Simulation summary

Fe5Co4Ni (R-3m), +1.5% biaxial strain in the (0001) plane
functional: DFT-PBEsol
remark: doubtful
E<sub>strained</sub> − E<sub>unstrained</sub>: 6.547 meV atom⁻¹

chalcopyrite AgGaSe<sub>2</sub>, uniaxial strain ∥ [100]: +1.6%, transverse dimensions constant
functional: DFT-PBEsol
E<sub>strained</sub> − E<sub>unstrained</sub>: 1.375 meV atom⁻¹
σ (uniaxial, tension positive): 1.253 GPa

wurtzite GaN, +2.4% biaxial strain parallel to (10-10)
functional: PBEsol+D3(BJ)
E<sub>strained</sub> − E<sub>unstrained</sub>: 14.93 meV atom⁻¹
avg. in-plane stress (+ = tension): 8.579 GPa

SnPtS<sub>4</sub> (P2/m), +1% biaxial strain parallel to (100)
functional: DFT-PBE
remark: doubtful: it includes the strain energy of another functional's geometry
E<sub>strained</sub> − E<sub>unstrained</sub>: -1.136 meV atom⁻¹

Sn3GeSi2N8 (Pm), +1.6% biaxial strain in the (010) plane, other dimensions held
functional: PBE+D3(BJ)
E<sub>strained</sub> − E<sub>unstrained</sub>: 7.132 meV atom⁻¹
avg. in-plane stress (+ = tension): 4.904 GPa

Cs<sub>2</sub>Zn<sub>3</sub>ZrF<sub>12</sub> (R-3m), +1.2% biaxial strain parallel to (0001)
functional: SevenNet-l3i5 (machine-learned potential)
E<sub>strained</sub> − E<sub>unstrained</sub>: 1.391 meV atom⁻¹
avg. in-plane stress (+ = tension): 1.033 GPa

BaSrZrTiO6 (F-43m), +1% biaxial strain in the (001) plane
functional: DFT-PBE
E<sub>strained</sub> − E<sub>unstrained</sub>: 2.748 meV atom⁻¹
avg. in-plane stress (+ = tension): 3.159 GPa

LaSi2NbO8 (I-4m2), +0.75% biaxial strain in the (001) plane
functional: PET-OMat-S (machine-learned potential)
E<sub>strained</sub> − E<sub>unstrained</sub>: 1.156 meV atom⁻¹
avg. in-plane stress (+ = tension): 1.992 GPa

WS<sub>2</sub>, 2D sheet, uniaxially strained by +1% along a shortest lattice vector, transverse dimensions unchanged
functional: Stillinger-Weber (force field)
E<sub>strained</sub> − E<sub>unstrained</sub>: 1.118 meV atom⁻¹
2D uniaxial stress σ (positive in tension): 1.258 N/m

Cs<sub>2</sub>AgGaCl<sub>6</sub> (P-3m1), uniaxial [0001] strain of +1.6%
functional: SevenNet-l3i5+D3(BJ) (machine-learned potential)
E<sub>strained</sub> − E<sub>unstrained</sub>: 0.784 meV atom⁻¹
σ (uniaxial, tension positive): 0.538 GPa

VFeP<sub>2</sub>S<sub>6</sub> (C2), +1% biaxial strain parallel to (001)
functional: r2SCAN+rVV10
remark: doubtful: it includes the strain energy of another functional's geometry
E<sub>strained</sub> − E<sub>unstrained</sub>: 4.497 meV atom⁻¹

PbGe<sub>2</sub>Te<sub>3</sub> (P-3m1), -0.5% biaxial strain parallel to (0001)
functional: DFT-PBE
E<sub>strained</sub> − E<sub>unstrained</sub>: 0.389 meV atom⁻¹
avg. in-plane stress (+ = tension): -0.386 GPa

K<sub>2</sub>SeBr<sub>6</sub> (Fm-3m), uniaxial [111] strain of +1%
functional: MACE-MPA-0+D3(BJ) (machine-learned potential)
E<sub>strained</sub> − E<sub>unstrained</sub>: 0.270 meV atom⁻¹
σ (uniaxial, tension positive): 0.260 GPa

ordered InAs<sub>0.75</sub>P<sub>0.25</sub> (P-43m), under biaxial strain of +2.4% in the (001) plane, other dimensions fixed
functional: DFT-PBE
E<sub>strained</sub> − E<sub>unstrained</sub>: 10.84 meV atom⁻¹
avg. in-plane stress (+ = tension): 2.411 GPa

Ni4In3Al3 (P2/m), -2.4% uniaxial strain along [100]
functional: DFT-PBE
remark: doubtful
E<sub>strained</sub> − E<sub>unstrained</sub>: 5.675 meV atom⁻¹

MgZn3O4 (P3m1), -2% biaxial strain in the (0001) plane
functional: rigid-ion Morse (force field)
E<sub>strained</sub> − E<sub>unstrained</sub>: 5.537 meV atom⁻¹
avg. in-plane stress (+ = tension): -3.909 GPa